Computed values

Crystal, Case, Functional, Remark, Stable charge state across the band gap of monolayer WSe2 [e]
O interstitial near the amorphous HfO2/monolayer WSe2 interface, "0.1 Å into the monolayer WSe2 from interface 1, bonded to 1 Hf + 1 Se at charge 0, bonded to 3 Hf at charge -2", r2SCAN+rVV10, one site in one model; shallow levels aren't counted; the defect moves or rebonds away from this site; its depth differs with its charge, -2